## NaBiTe2 (space group No. 123)
LAK results
mean Fermi velocity: 3.377 10⁵ m/s

## ordered Ba0.5Sr0.5InAs (space group No. 6), at the lattice parameters of BaSrAl2As2
GGA-PBE results
theoretical band gap: 0.00 eV